Calculated properties

crystal & system & method & remark & energy of the separated products relative to the separated reactants [eV] \\
\hline
AlN(0001), with NH2 on three in four of the top Al atoms and NH3 on the rest, carrying the product of N-H* + Ru(acac)3 → N-Ru(acac)2* + Hacac & reaction Ru(acac)2* + H2 → RuH(acac)* + Hacac, 1.00 nm² of surface per supercell & rev-vdW-DF2//r2SCAN+rVV10 & not checked against measurements; the polar slab has an unscreened field; the precursor's own reaction is doubtful & 0.45 \\